First-principles data

According to r²SCAN+rVV10, the reaction Al(CF3COO)2* + F* → Al vacancy + AlF(CF3COO)2(g) at a top Al atom (originally bonded to 5 F) on five-coordinate site of α-AlF3(01-12) (1.92 nm² cell) (remark: not checked against measurements; a state may be metastable) has an energy to desorb the etch product of 6.45 eV.